DFT results

r²SCAN gives Hf6InN (R-3) a shear modulus of 61 GPa and a Young's modulus of 158 GPa.
LDA predicts that SrGdBi (I4/mmm) has a shear modulus of 25 GPa and a Young's modulus of 62 GPa.
r²SCAN predicts that BaAlBO₄ (#5) has a shear modulus of 20 GPa and a Young's modulus of 53 GPa.
r²SCAN gives Hf₂Zr₂Al₃ (#191) a shear modulus of 96 GPa and a Young's modulus of 226 GPa.
r²SCAN gives Lu₃Sb₅O₁₂ (#217) a shear modulus of 48 GPa and a Young's modulus of 120 GPa.
r²SCAN gives AuTa₁₁N₁₂ (#155) a shear modulus of 205 GPa and a Young's modulus of 510 GPa.
r²SCAN predicts that Nd₂ScSi₂ (#127) has a shear modulus of 56 GPa and a Young's modulus of 136 GPa.
r2SCAN+rVV10 gives MnHfBr6 (R3) a shear modulus of 10 GPa and a Young's modulus of 24 GPa.
r²SCAN predicts that x-Ca₂SiO₄ has a shear modulus of 26 GPa and a Young's modulus of 70 GPa. Measurements on Ca2SiO4 (phase not stated) find a Young's modulus of 140 GPa.
r2SCAN+rVV10 gives ScPtSi (Pnma) a shear modulus of 69 GPa and a Young's modulus of 182 GPa.
r²SCAN gives PmNiGa₃ (#107) a shear modulus of 50 GPa and a Young's modulus of 129 GPa.
r²SCAN predicts that BaBi₃Fe₃TiO₁₂ (#1) has a shear modulus of 44 GPa and a Young's modulus of 112 GPa.
r²SCAN gives Ba₅La₃Te₈ (#166) a shear modulus of 22 GPa and a Young's modulus of 55 GPa.
r²SCAN predicts that Zr₂Ta₃Ge₄ (#62) has a shear modulus of 97 GPa and a Young's modulus of 245 GPa.
r2SCAN+rVV10 predicts that Ga₂GeSiSb₂ (#156) has a shear modulus of 39 GPa and a Young's modulus of 97 GPa.
r2SCAN+rVV10 predicts that LaAuSb₂ (#129) has a shear modulus of 32 GPa and a Young's modulus of 85 GPa.
r2SCAN+U gives Li₃Mn₃Ti₂O₁₀ (#2) a shear modulus of 66 GPa and a Young's modulus of 165 GPa.
r2SCAN+rVV10 gives Mg₂SnSiAs₄ (#82) a shear modulus of 28 GPa and a Young's modulus of 73 GPa.
r2SCAN+U predicts that RuMo7(P2O7)8 (P-1) has a shear modulus of 48 GPa and a Young's modulus of 115 GPa.
r²SCAN predicts that Sr₄Os₆O₁₉ (#197) has a shear modulus of 51 GPa and a Young's modulus of 135 GPa.
r2SCAN+rVV10 predicts that Hg₂BeTe₃ (#44) has a shear modulus of 19 GPa and a Young's modulus of 51 GPa.
r2SCAN+U gives Gd₃YV₄O₁₆ (#21) a shear modulus of 50 GPa and a Young's modulus of 133 GPa.
r2SCAN+rVV10 predicts that trirutile-type MgTa₂O₆ has a shear modulus of 102 GPa and a Young's modulus of 261 GPa.
r²SCAN predicts that Fe₅AlSi₄ (#123) has a shear modulus of 158 GPa and a Young's modulus of 393 GPa.